* O_i at the a-SiO<sub>2</sub>/a-InGaZnO<sub>4</sub> interface (model no. 2), 6.3 Å into the amorphous InGaZnO4 from interface 2, bonded to 1 Ga + 1 In + 1 Zn at charge +2, bonded to 1 Ga + 1 In + 1 Zn at charge -2: HSE06 (remark: one site in one model; a metastable level; the defect moves or rebonds away from this site; not converged with the cell's size; its depth differs with its charge; this method missed its lab check) -1/-2 trap level above the valence band edge of amorphous InGaZnO<sub>4</sub> 1.37 eV, separation between the amorphous InGaZnO<sub>4</sub> conduction-band edge and the -1/-2 trap level, E<sub>C</sub> − E<sub>t</sub> 1.25 eV, -1/-2 trap level above the valence band edge of amorphous SiO<sub>2</sub> 2.12 eV, separation between the amorphous SiO<sub>2</sub> conduction-band edge and the -1/-2 trap level, E<sub>C</sub> − E<sub>t</sub> 5.35 eV
* nitrogen substituting for oxygen together with added hydrogen near the amorphous Al<sub>2</sub>O<sub>3</sub>/amorphous InGaZnO<sub>4</sub> interface, 0.2 Å deep in a-InGaZnO<sub>4</sub>, measured from interface 1: TASK (remark: one site in one model; the passivant doesn't stay bonded at the defect; includes a wider rearrangement of the stack; its depth differs with its charge; the same calculation in HSE06 missed its lab check) +5/0 trap level above the valence band edge of amorphous InGaZnO<sub>4</sub> 1.02 eV